compound; space group; system; functional; mean atomic volume [Å3/atom]
tetragonal ZnAu2AsS4; I-42m; -; r²SCAN; 21.9
trigonal Zr2SSeTe2; P3m1; at 1.5 gigapascals; HSE06+D3(BJ); 24.4